Q: What does r2SCAN+D3(BJ)-ATM give for InGaS$_{3}$ (R32)?
A: The energy of formation is -0.75 eV/atom.

Task: estimate the DFT-PBE result for HfVN$_{2}$ (P$\bar{6}$m2) (remark: doubtful: it includes the strain energy of another functional's geometry).
Answer: energy of formation -1.15 eV/atom

Task: estimate the DFT (r2SCAN) result for PbSi (Fm$\bar{3}$m) (remark: doubtful: it includes the strain energy of another functional's geometry).
Answer: energy of formation 0.57 eV/atom

Q: What does PET-MAD-S 1.6 (machine-learned potential) give for AlB3N4 (Imm2) (remark: doubtful: it includes the strain energy of another functional's geometry)?
A: The energy of formation is -1.02 eV/atom.

Q: What does DFT-PBE give for Hf2SnSe6 (Immm)?
A: The energy of formation is -0.70 eV/atom.

Task: estimate the DFT (r2SCAN) result for ZrWTaC3 (P3m1) (remark: doubtful: it includes the strain energy of another functional's geometry).
Answer: energy of formation -0.57 eV/atom

Q: What does SCAN give for lanthanum monotelluride (LaTe) (P6$_{3}$/mmc) (remark: doubtful: it includes the strain energy of another functional's geometry)?
A: The energy of formation is -1.68 eV/atom.
In the lab, LaTe (Fm-3m) shows a formation enthalpy of -279.2 kJ/mol, or -1.447 eV/atom (298 K, Knudsen effusion mass spectrometry).

Task: estimate the DFT-PBEsol result for Mo$_{4}$AlS$_{8}$ (F$\bar{4}$3m).
Answer: energy of formation -0.93 eV/atom